Calculated properties

We ran r2SCAN meta-GGA on a two-dimensional (2D) nanosheet of SnGeS₂ (Pmc2₁, #26) (4-layer) (remark: doubtful) and found that its ionization potential (IP) is 3.62 eV.